RPBE at r2SCAN's lattice run on ferroelectric orthorhombic HfO₂, Si substitutional on Hf neighboring an O interstitial, charge state -2, 3-fold coordinated O site, C1 symmetry finished: average distance between the defect Si atom and 4 neighboring O atoms = 1.700 Å, d_min(O–Si) at the defect = 1.676 Å
r2SCAN meta-GGA run on cubic O₃Y₂ (Ia3̄), Ca substitutional on Y neighboring a Si substitutional on Y, charge state +1, C1 symmetry finished: average distance between the defect Si atom and 4 neighboring O atoms = 1.681 Å, net integrated spin magnetization = 1 μB